Relaxed structures from a DFT study of interstitial O near the interface of Al2O3 on cation-terminated In0.5Ga0.5As(001)

They can include metastable forms and reference structures, such as a clean host or a free molecule. Learned potentials proposed many of the starting structures, and made any amorphous part.

A periodic cell (Al58As48Ga28H2In28O99), relaxed in HSE06:
263
Lattice="11.849 0 0 0 11.7451 0 0.4268 0.5867 31.418" pbc="T T T"
In 0.518 0.132 0.029
Ga 9.107 3.131 0.086
O 7.962 10.652 0.095
Ga 2.667 3.309 0.223
In 11.373 6.672 0.287
In 6.198 0.062 0.449
O 7.605 6.766 0.532
Ga 2.932 9.169 0.816
Ga 9.151 9.452 0.864
As 4.397 4.717 1.566
As 7.682 1.819 1.682
As 10.262 4.736 1.661
As 1.719 1.687 1.818
As 1.554 7.491 1.819
As 10.688 10.906 1.944
As 7.845 7.698 1.988
As 4.448 10.648 1.966
In 0.087 3.252 3.097
In 5.986 3.283 3.113
Ga 3.125 6.132 3.201
Ga 9.071 0.41 3.266
In 5.998 9.034 3.304
In 0.148 9.149 3.34
Ga 3.06 0.379 3.384
Ga 9.026 6.087 3.381
As 1.736 4.649 4.633
As 7.692 10.558 4.648
As 4.524 1.809 4.733
As 10.374 1.886 4.736
As 7.572 4.649 4.735
As 4.378 7.621 4.749
As 10.421 7.613 4.768
As 1.75 10.583 4.807
In 0.096 0.341 6.171
In 6.101 0.268 6.156
Ga 3.094 3.236 6.164
Ga 8.98 3.251 6.222
In 0.2 6.14 6.174
In 6.023 6.168 6.188
Ga 9.018 9.105 6.173
Ga 3.082 9.112 6.252
As 1.718 1.783 7.642
As 10.387 4.715 7.642
As 7.628 7.653 7.637
As 10.369 10.584 7.634
As 7.641 1.752 7.672
As 4.436 4.698 7.653
As 1.721 7.632 7.688
As 4.483 10.584 7.657
Ga 3.085 0.304 9.098
Ga 9.011 0.285 9.123
In 6.036 3.233 9.118
In 11.959 3.23 9.122
Ga 3.088 6.159 9.125
Ga 9.015 6.186 9.089
In 6.04 9.101 9.137
In 11.938 9.104 9.112
As 10.381 1.744 10.595
As 4.44 1.767 10.579
As 1.69 4.728 10.58
As 7.647 4.724 10.56
As 4.46 7.6 10.594
As 10.37 7.619 10.592
As 1.69 10.584 10.554
As 7.643 10.565 10.591
In 6.072 0.328 12.039
Ga 3.056 3.252 12.007
Ga 9.014 3.256 12.017
Ga 3.03 9.068 11.978
Ga 8.986 9.067 12.044
In 11.966 0.277 12.085
In 6.079 6.165 12.088
In 11.964 6.171 12.097
As 4.42 10.533 13.365
As 1.676 1.844 13.494
As 7.647 1.839 13.496
As 4.441 4.679 13.492
As 10.341 10.514 13.506
As 10.382 4.67 13.55
As 7.672 7.614 13.588
As 1.686 7.675 13.558
Ga 3.093 0.295 14.759
Ga 9.008 0.316 14.894
Ga 3.074 6.144 14.934
In 6.003 9.162 14.899
In 5.987 3.218 15.011
In 11.948 3.244 15.104
Ga 9.039 6.091 15.069
In 11.827 9.022 15.07
As 1.619 10.729 16.217
As 4.524 1.498 16.335
As 7.474 10.784 16.307
As 4.518 7.586 16.378
As 10.382 1.618 16.491
As 7.657 4.569 16.525
As 1.782 4.733 16.486
As 10.406 7.461 16.676
Ga 2.912 9.071 17.407
Ga 8.772 9.124 17.494
Ga 3.081 2.93 17.628
In 6.426 6.462 17.795
In 0.423 0.516 18.01
Ga 8.878 2.842 18.006
O 1.536 8.022 18.145
In 6.102 0.408 18.273
In 0.511 6.209 18.299
O 7.392 8.177 18.38
O 1.629 2.143 18.573
O 7.856 1.513 18.921
O 4.347 3.35 18.941
H 9.641 3.734 19.025
O 2.842 10.031 19.084
O 8.77 10.174 19.112
O 3.379 6.032 19.512
O 4.364 0.715 19.587
Al 1.377 9.004 19.581
O 0.737 4.638 19.749
Al 7.242 9.311 19.748
O 5.754 10.271 19.659
Al 4.589 4.853 19.789
O 6.076 5.847 19.778
O 11.531 9.355 19.834
O 11.666 11.782 19.929
Al 1.173 2.973 20.06
Al 10.214 10.652 20.12
Al 4.069 10.804 20.134
O 11.807 6.968 20.45
Al 4.401 2.262 20.565
Al 8.039 1.489 20.741
O 11.49 2.513 20.803
O 6.301 2.221 20.891
O 2.287 8.33 20.936
Al 3.115 6.822 20.995
O 9.599 0.499 21.104
O 2.623 2.943 21.076
Al 0.476 5.524 21.234
O 7.217 8.22 21.179
Al 6.22 6.724 21.348
Al 11.033 8.349 21.321
O 4.775 4.033 21.369
O 9.616 9.543 21.393
O 8.595 3.108 21.489
Al 11.448 0.857 21.618
O 3.22 10.628 21.783
Al 10.323 3.291 21.927
Al 6.737 3.699 21.9
O 7.372 11.942 21.907
O 2.138 5.667 21.981
O 4.574 6.933 21.973
O 4.335 1.205 22.154
O 10.982 4.915 22.221
O 6.951 5.448 22.343
O 1.277 0.931 22.364
Al 3.088 4.091 22.421
O 9.922 7.396 22.45
Al 8.522 8.557 22.476
O 0.361 9.05 22.508
Al 2.177 9.259 22.452
Al 6.014 1.102 22.594
Al 9.007 11.498 22.789
Al 2.9 12.116 22.792
O 10.891 11.441 23.007
O 11.042 2.315 23.226
O 6.549 2.704 23.346
Al 10.298 6.038 23.476
O 1.632 3.747 23.594
O 2.899 8.098 23.605
O 8.575 9.966 23.646
O 4.174 4.759 23.686
Al 1.071 2.059 23.772
Al 3.83 6.566 23.798
O 7.63 7.693 23.81
Al 11.823 10.219 23.798
O 8.867 1.173 23.928
Al 7.289 5.998 24.032
O 1.806 10.33 24.042
O 8.967 5.182 24.219
O 2.823 1.279 24.336
O 6.201 0.467 24.36
O 11.769 6.357 24.429
Al 7.363 1.778 24.58
Al 1.207 5.112 24.709
O 5.304 6.824 24.717
Al 10.342 1.675 24.876
Al 8.194 8.941 25.076
Al 2.412 8.978 25.062
O 12.118 1.446 25.212
Al 5.061 4.63 25.217
O 6.819 4.783 25.226
O 2.647 5.95 25.239
O 11.043 9.551 25.223
O 6.376 9.552 25.373
O 9.491 7.559 25.534
Al 8.566 4.14 25.682
Al 11.415 7.765 25.69
O 10.266 3.355 25.755
Al 6.103 11.229 25.835
Al 3.715 1.449 25.862
O 4.651 3.008 25.94
Al 5.405 8.176 25.878
O 7.861 2.518 26.045
O 1.261 8.309 26.182
O 3.736 8.785 26.173
O 9.777 12.232 26.237
O 1.054 4.309 26.288
O 4.604 11.806 26.524
O 8.61 9.698 26.669
Al 10.305 10.496 26.69
Al 0.755 1.041 26.822
O 4.544 5.338 26.871
Al 2.624 5.112 27.008
Al 9.384 6.657 27.044
O 6.589 7.469 27.043
O 2.414 1.47 27.1
Al 11.441 3.669 27.068
O 11.148 6.581 27.05
O 12.098 11.175 27.063
O 8.754 5.032 27.23
O 6.971 12.046 27.191
Al 8.498 1.252 27.327
Al 2.594 8.102 27.554
Al 4.869 3.645 27.701
O 11.585 2.077 27.85
O 1.912 6.459 27.973
Al 7.64 8.839 28.009
Al 5.609 6.313 28.055
O 3.121 3.801 28.176
O 10.824 9.447 28.211
O 4.162 7.564 28.316
Al 5.441 12.1 28.343
O 6.296 4.579 28.415
O 8.858 7.47 28.447
O 6.06 9.681 28.422
O 4.929 2.085 28.457
O 8.875 2.634 28.483
Al 12.102 6.218 28.456
Al 12.201 10.423 28.626
Al 3.101 1.941 28.725
Al 8.039 4.162 28.659
O 11.768 4.497 28.665
O 1.953 9.528 28.662
O 9.268 12.033 28.778
O 3.738 11.887 29.119
Al 10.559 1.434 29.193
Al 5.185 8.52 29.382
Al 9.967 8.482 29.47
O 8.434 9.51 29.492
O 6.106 7.024 29.682
O 11.388 7.162 29.7
Al 3.039 10.458 29.721
O 11.76 11.796 29.716
Al 8.108 11.164 29.763
O 6.548 12.024 29.826
O 1.755 2.137 29.899
Al 0.655 3.536 29.994
O 8.283 4.611 30.39
O 10.9 2.692 30.546
O 4.172 9.342 30.542
H 4.178 3.322 30.669
O 1.501 4.636 31.053
O 10.523 8.923 31.154
O 2.168 10.788 31.212
In 6.777 5.932 31.275

A periodic cell (Al58As48Ga28H2In28O99, charge -1, net moment 1 μB), relaxed in HSE06:
263
Lattice="11.849 0 0 0 11.7451 0 0.4268 0.5867 31.418" pbc="T T T"
In 0.478 0.14 0.031
O 7.783 10.517 0.163
Ga 2.699 3.41 0.331
In 11.332 6.582 0.304
O 8.307 1.854 0.523
In 5.953 11.563 0.48
Ga 2.806 9.078 0.839
Ga 8.907 9.238 0.915
As 4.262 4.946 1.579
As 10.183 4.699 1.707
As 1.64 1.686 1.826
As 7.428 7.492 1.801
As 7.292 1.521 1.918
As 1.397 7.466 1.88
As 10.471 10.823 1.877
As 4.271 10.494 2.085
In 11.823 3.189 3.134
In 5.776 3.406 3.052
Ga 2.919 6.065 3.282
Ga 8.792 6.111 3.265
In 11.824 9.164 3.327
Ga 2.924 0.343 3.412
Ga 8.913 0.255 3.353
In 5.931 8.924 3.371
As 4.403 1.819 4.714
As 10.237 1.813 4.744
As 1.548 4.6 4.729
As 7.451 4.633 4.716
As 10.239 7.581 4.715
As 4.233 7.569 4.797
As 1.607 10.547 4.831
As 7.532 10.485 4.768
In 5.953 0.284 6.173
In 11.826 0.314 6.196
Ga 2.971 3.196 6.189
Ga 8.856 3.224 6.199
In 5.908 6.128 6.198
In 11.852 6.134 6.174
Ga 8.895 9.033 6.209
Ga 2.964 9.085 6.267
As 1.609 1.744 7.676
As 7.532 1.735 7.686
As 4.328 4.659 7.676
As 10.248 4.682 7.664
As 1.586 7.598 7.688
As 7.512 7.597 7.681
As 10.258 10.541 7.656
As 4.36 10.57 7.678
Ga 2.982 0.28 9.126
Ga 8.913 0.261 9.124
In 5.943 3.216 9.136
In 11.858 3.219 9.123
Ga 2.979 6.137 9.117
Ga 8.903 6.147 9.123
In 5.94 9.093 9.138
In 11.846 9.086 9.128
As 4.355 1.744 10.601
As 10.293 1.723 10.603
As 1.6 4.705 10.591
As 7.552 4.693 10.602
As 4.365 7.58 10.595
As 10.283 7.592 10.608
As 7.555 10.542 10.605
As 1.601 10.556 10.584
In 6.002 0.317 12.049
Ga 2.981 3.239 12.013
Ga 8.945 3.235 12.033
Ga 2.96 9.05 11.989
In 11.888 0.27 12.094
In 5.994 6.165 12.097
In 11.892 6.161 12.104
Ga 8.913 9.051 12.05
As 4.359 10.516 13.377
As 1.614 1.828 13.505
As 7.589 1.818 13.514
As 4.373 4.666 13.502
As 10.277 10.497 13.519
As 10.326 4.652 13.564
As 7.612 7.597 13.601
As 1.626 7.656 13.573
Ga 3.044 0.288 14.765
Ga 8.966 0.311 14.907
Ga 3.025 6.136 14.946
In 5.961 9.162 14.903
In 5.938 3.215 15.011
In 11.91 3.243 15.112
Ga 8.991 6.079 15.076
In 11.782 9.017 15.074
As 1.58 10.72 16.227
As 4.496 1.48 16.338
As 7.447 10.768 16.321
As 4.489 7.578 16.379
As 10.358 1.61 16.501
As 7.612 4.559 16.531
As 1.753 4.72 16.502
As 10.378 7.444 16.684
Ga 2.898 9.073 17.404
Ga 8.765 9.119 17.499
Ga 3.082 2.927 17.636
In 6.406 6.471 17.794
In 0.415 0.525 18.018
Ga 8.863 2.848 18.004
O 1.539 8.013 18.157
In 6.105 0.408 18.275
In 0.497 6.21 18.31
O 7.383 8.177 18.389
O 1.636 2.139 18.587
O 7.864 1.506 18.925
O 4.361 3.345 18.942
H 9.625 3.75 19.017
O 2.852 10.03 19.084
O 8.785 10.166 19.12
O 3.415 6.032 19.515
O 4.378 0.713 19.591
Al 1.396 8.996 19.592
O 5.765 10.266 19.675
O 0.767 4.642 19.762
Al 4.616 4.846 19.792
O 6.102 5.841 19.781
Al 7.253 9.311 19.757
O 11.553 9.357 19.844
O 11.685 11.782 19.939
Al 1.197 2.976 20.073
Al 10.234 10.653 20.127
Al 4.083 10.801 20.137
O 11.84 6.974 20.462
Al 4.424 2.257 20.574
Al 8.061 1.485 20.745
O 11.51 2.516 20.804
O 6.325 2.219 20.893
O 2.321 8.329 20.942
Al 3.152 6.823 20.998
O 9.62 0.499 21.107
O 2.651 2.946 21.083
Al 0.514 5.53 21.245
O 7.247 8.217 21.184
Al 6.252 6.72 21.348
Al 11.065 8.357 21.334
O 4.804 4.03 21.372
O 9.643 9.545 21.4
O 8.623 3.105 21.49
Al 11.473 0.864 21.629
O 3.247 10.629 21.784
Al 10.351 3.298 21.935
Al 6.768 3.694 21.904
O 7.399 11.938 21.911
O 2.176 5.673 21.987
O 4.61 6.937 21.976
O 4.365 1.197 22.159
O 11.019 4.919 22.226
O 6.985 5.444 22.336
O 1.31 0.932 22.368
Al 3.127 4.094 22.431
O 9.958 7.401 22.453
Al 8.552 8.556 22.481
O 0.401 9.056 22.517
Al 2.216 9.259 22.458
Al 6.044 1.096 22.604
Al 9.038 11.495 22.793
Al 2.929 12.111 22.807
O 10.924 11.436 23
O 11.073 2.309 23.221
O 6.588 2.694 23.346
Al 10.344 6.049 23.485
O 1.668 3.753 23.592
O 2.949 8.111 23.614
O 8.604 9.965 23.647
O 4.219 4.764 23.687
Al 1.109 2.065 23.774
Al 3.87 6.571 23.805
O 7.662 7.69 23.811
Al 11.871 10.234 23.804
O 8.906 1.161 23.939
Al 7.336 5.992 24.023
O 1.858 10.343 24.042
O 9.009 5.177 24.193
O 2.864 1.295 24.339
O 6.239 0.462 24.363
O 11.823 6.365 24.425
Al 7.401 1.774 24.587
Al 1.259 5.119 24.714
O 5.343 6.819 24.729
Al 10.38 1.678 24.89
Al 8.233 8.941 25.078
Al 2.469 8.992 25.075
O 12.157 1.433 25.202
Al 5.103 4.665 25.235
O 6.864 4.782 25.21
O 2.702 5.956 25.236
O 11.09 9.565 25.223
O 6.413 9.548 25.38
O 9.547 7.567 25.506
O 10.322 3.366 25.735
Al 8.616 4.144 25.662
Al 11.476 7.781 25.685
Al 6.143 11.228 25.844
Al 3.765 1.472 25.867
O 4.695 3.034 25.945
Al 5.453 8.166 25.899
O 7.911 2.524 26.038
O 1.313 8.325 26.181
O 3.788 8.779 26.191
O 9.817 0.494 26.264
O 1.112 4.311 26.281
O 4.641 11.811 26.516
O 8.654 9.703 26.663
Al 10.351 10.504 26.692
Al 0.809 1.05 26.817
O 4.603 5.362 26.897
Al 2.685 5.117 27.019
O 11.203 6.615 27.049
Al 9.44 6.688 27.031
O 12.159 11.179 27.045
O 2.465 1.487 27.096
Al 11.492 3.681 27.063
O 6.639 7.478 27.061
O 8.811 5.069 27.17
O 7.011 12.056 27.192
Al 8.536 1.268 27.349
Al 2.661 8.113 27.577
Al 4.933 3.664 27.72
O 11.635 2.085 27.823
O 1.973 6.473 27.961
Al 7.668 8.863 28.017
Al 5.685 6.332 28.12
O 3.177 3.814 28.189
O 10.869 9.483 28.22
Al 5.472 12.093 28.344
O 4.974 2.086 28.443
O 8.971 2.682 28.435
O 6.376 4.596 28.417
O 8.909 7.502 28.43
O 4.223 7.565 28.364
O 6.074 9.701 28.428
Al 12.164 6.244 28.453
Al 8.144 4.225 28.629
O 11.852 4.521 28.64
Al 0.413 10.445 28.615
Al 3.157 1.945 28.732
O 2.009 9.542 28.657
O 9.269 12.089 28.844
O 3.776 11.887 29.125
Al 10.596 1.483 29.186
Al 5.227 8.543 29.431
Al 10.009 8.502 29.458
O 8.475 9.55 29.472
O 6.217 7.096 29.732
O 11.482 7.22 29.687
O 11.788 11.811 29.691
Al 3.068 10.473 29.75
Al 8.117 11.196 29.819
O 6.536 12.023 29.836
O 1.822 2.123 29.888
Al 0.774 3.549 29.959
O 8.618 4.84 30.21
O 11.054 2.726 30.481
O 4.18 9.348 30.584
H 4.17 3.293 30.804
O 1.542 4.672 31.043
O 10.367 8.762 31.212
O 2.132 10.775 31.205
Ga 9.703 3.831 31.326
In 7.047 6.095 31.395

A periodic cell (Al58As48Ga28H2In28O99, charge -2), relaxed in HSE06:
263
Lattice="11.849 0 0 0 11.7451 0 0.4268 0.5867 31.418" pbc="T T T"
In 0.454 0.185 0.002
O 7.964 10.631 0.062
Ga 2.592 3.426 0.271
In 11.355 6.6 0.29
In 6.199 0.04 0.413
Ga 8.442 3.72 0.438
In 5.961 6.156 0.439
Ga 2.914 9.227 0.879
Ga 9.003 9.322 0.859
O 7.007 4.586 1.195
As 3.989 4.943 1.721
As 1.634 1.734 1.833
As 7.59 1.751 1.752
As 10.219 4.825 1.795
As 1.436 7.601 1.861
As 7.467 7.748 1.928
As 10.557 10.853 1.888
As 4.421 10.728 2.006
In 5.965 3.531 2.818
In 11.864 3.278 3.142
Ga 8.993 0.386 3.25
Ga 8.833 6.212 3.299
Ga 3.021 0.495 3.403
Ga 2.838 6.233 3.366
In 5.952 9.178 3.442
In 11.889 9.238 3.362
As 10.268 1.906 4.739
As 4.473 2.017 4.665
As 7.457 4.723 4.709
As 10.248 7.721 4.75
As 1.529 4.713 4.781
As 4.267 7.711 4.798
As 1.683 10.666 4.81
As 7.599 10.694 4.78
In 5.95 0.454 6.143
In 11.869 0.405 6.169
Ga 3.007 3.29 6.169
Ga 8.866 3.324 6.179
In 5.926 6.222 6.175
In 11.831 6.245 6.203
Ga 8.917 9.184 6.212
Ga 2.991 9.199 6.275
As 1.639 1.836 7.667
As 7.558 1.837 7.692
As 4.348 4.761 7.671
As 10.255 4.76 7.676
As 1.61 7.696 7.69
As 7.533 7.7 7.661
As 4.402 10.681 7.669
As 10.301 10.652 7.665
Ga 3.006 0.365 9.112
Ga 8.936 0.357 9.118
In 5.961 3.314 9.124
In 11.879 3.295 9.11
Ga 2.996 6.223 9.11
Ga 8.91 6.237 9.11
In 5.96 9.179 9.122
In 11.867 9.171 9.128
As 4.381 1.824 10.591
As 10.318 1.802 10.604
As 1.623 4.776 10.585
As 7.572 4.774 10.602
As 4.388 7.659 10.586
As 10.303 7.667 10.601
As 1.629 10.633 10.582
As 7.584 10.614 10.595
In 6.02 0.38 12.03
Ga 2.999 3.302 12.002
Ga 8.962 3.303 12.025
Ga 2.976 9.112 11.979
Ga 8.93 9.116 12.042
In 11.903 0.332 12.085
In 6.005 6.234 12.088
In 11.906 6.221 12.089
As 4.385 10.568 13.363
As 1.638 1.878 13.496
As 7.611 1.869 13.503
As 4.392 4.721 13.494
As 10.297 10.55 13.515
As 10.347 4.707 13.558
As 1.645 7.704 13.563
As 7.633 7.651 13.595
Ga 3.062 0.327 14.749
Ga 8.98 0.355 14.9
Ga 3.037 6.177 14.937
In 5.973 9.203 14.892
In 5.953 3.257 14.992
In 11.927 3.284 15.096
Ga 9.006 6.122 15.068
In 11.794 9.051 15.062
As 1.605 10.74 16.211
As 4.525 1.507 16.313
As 7.47 10.791 16.315
As 4.505 7.609 16.367
As 10.385 1.645 16.486
As 7.632 4.584 16.517
As 1.774 4.744 16.493
As 10.401 7.468 16.674
Ga 2.905 9.085 17.396
Ga 8.774 9.123 17.487
Ga 3.095 2.933 17.611
In 6.407 6.477 17.785
In 0.426 0.526 17.998
Ga 8.886 2.867 17.991
O 1.556 8.014 18.149
In 6.122 0.414 18.258
In 0.517 6.207 18.313
O 7.391 8.179 18.371
O 1.661 2.13 18.562
O 7.909 1.493 18.884
O 4.376 3.33 18.922
H 9.633 3.779 19.005
O 2.861 10.022 19.084
O 8.803 10.147 19.114
O 3.435 6.01 19.505
O 4.385 0.688 19.55
Al 1.419 8.985 19.595
O 0.795 4.612 19.746
O 5.775 10.242 19.675
Al 4.636 4.823 19.78
O 6.117 5.823 19.764
Al 7.267 9.296 19.756
O 11.568 9.315 19.843
O 11.721 11.739 19.911
Al 1.221 2.947 20.058
Al 10.262 10.615 20.113
Al 4.101 10.78 20.132
O 11.853 6.93 20.444
Al 4.446 2.229 20.542
Al 8.097 1.437 20.704
O 6.349 2.166 20.832
O 11.532 2.474 20.772
O 2.342 8.299 20.936
Al 3.176 6.794 20.994
O 9.655 0.451 21.071
O 2.675 2.914 21.069
Al 0.538 5.49 21.233
O 7.264 8.176 21.165
O 4.838 3.985 21.349
Al 6.271 6.68 21.346
Al 11.079 8.31 21.325
O 9.652 9.506 21.392
O 8.648 3.053 21.451
Al 11.496 0.822 21.611
O 3.264 10.587 21.785
O 7.425 11.863 21.831
Al 10.371 3.251 21.909
Al 6.782 3.633 21.861
O 2.198 5.637 21.971
O 4.631 6.902 21.973
O 4.394 1.143 22.103
O 11.043 4.872 22.204
O 1.335 0.892 22.333
O 7.018 5.38 22.297
Al 3.14 4.057 22.427
O 9.974 7.343 22.438
Al 6.071 1.015 22.542
Al 8.563 8.492 22.463
O 0.418 8.992 22.503
Al 2.23 9.216 22.468
Al 9.067 11.402 22.74
Al 2.958 12.088 22.772
O 10.953 11.361 22.958
O 11.094 2.25 23.184
O 6.608 2.611 23.281
Al 10.367 5.989 23.476
O 1.67 3.711 23.573
O 2.947 8.056 23.62
O 8.6 9.891 23.627
Al 1.128 2.016 23.746
O 4.231 4.724 23.671
Al 3.86 6.518 23.809
O 7.669 7.599 23.778
Al 11.875 10.16 23.797
O 8.942 1.08 23.855
Al 7.412 5.888 23.981
O 1.851 10.271 24.055
O 9.051 5.074 24.165
O 2.893 1.273 24.294
O 6.281 12.107 24.283
O 11.829 6.3 24.43
Al 7.437 1.682 24.5
Al 1.254 5.047 24.73
O 5.312 6.75 24.759
Al 10.388 1.602 24.857
O 12.173 1.348 25.15
Al 2.454 8.921 25.095
Al 8.225 8.855 25.057
Al 5.116 4.682 25.242
O 6.883 4.736 25.184
O 2.697 5.887 25.237
O 11.068 9.465 25.185
O 6.403 9.452 25.35
O 9.531 7.471 25.51
O 10.34 3.276 25.734
Al 8.627 4.058 25.674
Al 11.46 7.699 25.711
Al 3.802 1.45 25.829
Al 6.164 11.153 25.787
O 7.936 2.434 25.928
O 4.713 3.022 25.918
Al 5.436 8.092 25.924
O 1.297 8.251 26.203
O 3.771 8.694 26.212
O 9.821 12.155 26.191
O 1.115 4.222 26.284
O 4.665 11.768 26.428
O 8.636 9.635 26.627
Al 10.331 10.431 26.646
Al 0.848 0.935 26.75
O 4.603 5.334 26.914
O 2.486 1.421 27.041
Al 2.694 5.033 27.023
Al 9.433 6.597 27.047
O 12.189 11.06 26.953
Al 11.504 3.556 27.069
O 11.197 6.515 27.064
O 6.597 7.436 27.123
O 7.04 11.967 27.133
O 8.786 4.996 27.167
Al 8.542 1.218 27.3
Al 2.655 8.006 27.596
Al 4.964 3.62 27.715
O 11.659 1.935 27.777
O 1.954 6.37 27.972
Al 7.654 8.817 27.996
O 10.863 9.365 28.131
O 3.207 3.733 28.157
Al 5.665 6.291 28.207
Al 5.51 12.008 28.3
O 5.007 2.014 28.39
O 8.709 2.592 28.372
O 4.203 7.506 28.411
O 8.889 7.456 28.412
O 6.048 9.708 28.366
O 6.342 4.59 28.473
Al 12.142 6.109 28.484
Al 0.462 10.255 28.49
O 11.811 4.378 28.648
Al 3.191 1.877 28.679
Al 8.124 4.174 28.683
O 2.048 9.434 28.666
O 9.381 11.996 28.746
O 3.799 11.812 29.04
Al 10.824 1.17 29.185
Al 10 8.441 29.428
Al 5.194 8.582 29.396
O 8.463 9.512 29.441
O 11.958 11.555 29.617
O 11.49 7.172 29.674
Al 8.18 11.179 29.735
O 6.177 7.162 29.831
Al 3.04 10.469 29.757
O 6.601 11.993 29.783
O 1.931 2.093 29.889
Al 0.691 3.394 29.99
O 8.764 4.772 30.152
O 11.255 2.254 30.514
O 4.193 9.373 30.59
H 4.199 3.499 30.798
O 1.417 4.625 31.003
O 10.38 8.766 31.171
O 2.207 10.86 31.245
